Fe7Ni16B6 (I4/mmm) by r²SCAN => heat of formation -0.2 eV per atom
Sr5O4(O2) (C2/m) by HSEsol => heat of formation -2.6 eV per atom
trigonal ZnH(OH) (#156), (01-11) surface by r²SCAN => γ_surf 0.3 J/m²
pyrochlore dysprosium titanate, (111) surface by r²SCAN => γ_surf 1.3 J/m²
tetragonal Mg2Ir (#139), He_i center by r²SCAN => interstitial helium binding energy -2.40 eV, ΔV on adding one He atom 18.1 Å³, change in the cell's net magnetic moment due to a single helium interstitial 0.00 μB
orthorhombic SrZr4N6 (#63) by the study of doping limits (r2SCAN, against HSE06's band edges) => E_pin(p-type) − E_VBM 1.27 eV, depth of the n-type pinning level below the bottom of the conduction band -1.29 eV
orthorhombic cobalt sesquiselenide (Co2Se3) (#60) by optB88-vdW => heat of formation -0.3 eV per atom
tetragonal CeUSb2 (#123) by r²SCAN => volume per atom 33 Å^3/atom